Computed values

compound	symmetry	system	functional	result
Hf₂Mo₃N₅	I4/mmm, No. 139	-	GGA-PBE	calculated band gap E_g 0.00 eV
VW₂CN₂	P3m1, No. 156	-	PET-OMat-S (machine-learned potential)	bulk modulus B_0 341 GPa
MgZr₂N₃Cl	P4/mmm, No. 123	-	GGA-PBEsol	formation energy -1.51 eV per atom
Hf₂Ti₃N₅	C2/m, No. 12	+0.75% uniaxial strain along [001]	GGA-PBE	DOS within ~0.2 eV of E_F 0.401 states/eV per atom; E(ε) − E(0) 0.620 meV/atom; uniaxial stress (+ tensile, − compressive) 2.590 GPa